Compound	Space group	Case	Theory	Result
La2FeAlO6	P4/mmm	-	LAK	DOS near EF (about ±0.2 eV) 0.240 states/eV per atom; DOS spin polarization near EF -47.80 %
Ti2CN	Pmm2	-0.8% uniaxial strain along [010]	PBE	DOS near EF (about ±0.2 eV) 0.741 states/eV per atom; average electron speed at the Fermi level 2.318 10⁵ m/s; energy relative to the unstrained structure 0.743 meV per atom; uniaxial stress (tension positive) -3.150 GPa
Hf4MoN5	R-3m	-	PBEsol	DOS near EF (about ±0.2 eV) 0.406 states/eV per atom
hcp Cu	P6_3/mmc	-0.8% equibiaxial strain in (0001)	LDA (VWN)	DOS near EF (about ±0.2 eV) 0.322 states/eV per atom; average electron speed at the Fermi level 10.07 10⁵ m/s